Simulation summary

Sn5As2Te2 (P-3m1) by r2SCAN+rVV10 => total magnetic moment per atom 0.0 μB per atom
Sc4RuIr3 (Im-3m) by r2SCAN => atomic volume 16 Å³/atom
Li3Zr3Se4S2 (Fddd), (130)-oriented surface by r2SCAN => work function 3.6 eV
Na2SnS2F2 (R-3m) by Meep, on r2SCAN with the gap of HSE06 => wire-grid extinction ratio (ER) at λ = 193 nm 35.4 dB, wire-grid polarizer transmittance at 193 nm 25 %
SnSbTe (P4/nmm) by r2SCAN+rVV10 => imaginary part of the interband dielectric function averaged over 800–2500 nm 57.7, mean absorption cross section per unit volume of a small sphere in water at wavelengths from 700 to 1350 nm 2.4 μm² per μm³, mean absorption cross section per unit volume of a small sphere in water at wavelengths from 400 to 700 nm 8.4 μm² per μm³
TlBaPbBiAsF5 (R3m) by rev-vdW-DF2 => atomic volume 23 Å³/atom
Sc4HO2 (P-42m) by r2SCAN+rVV10 => highest zero-field quadrupole resonance frequency of scandium-45 10.56 MHz
Cs4CuTa3F22 (cesium copper tantalum fluoride) (P-1) by r2SCAN+rVV10 => bulk modulus 17 GPa
Au-Hg-In compound AuHgIn (R-3m) by r2SCAN => atomic volume 24 Å³/atom
KCuO2 (potassium copper oxide) (Cmcm), temperature: 300 by r2SCAN+U => largest eigenvalue of κ_lat (r2SCAN+U, phonon BTE, T = 300 K) 13.22 W/mK, r2SCAN+U BTE mean phonon thermal conductivity at 300 K neglecting phonon-isotope scattering 6.31 W/mK, r2SCAN+U BTE 4ph share of heat-carrying phonon scattering at T = 300 K 14.9 %, thermal-conductivity-weighted median phonon mean free path Λ_50 at 300 K (Boltzmann transport, r2SCAN with Hubbard U) 8.2 nm, lattice thermal conductivity along the a axis at 300 K from the Boltzmann transport equation with r2SCAN+U 2.08 W/mK, lattice thermal conductivity along the b axis at 300 K (BTE, r2SCAN+U) 3.38 W/mK
Zn2AsBr (I-42d) by r2SCAN+rVV10 => ρ_calc 4.85 g/cm³, energy relative to competing phases 17 meV atom⁻¹, cohesive energy E_c 2.46 eV atom⁻¹
Ca5As3 (calcium arsenide) (P63/mcm) by r2SCAN => atomic volume 26 Å³/atom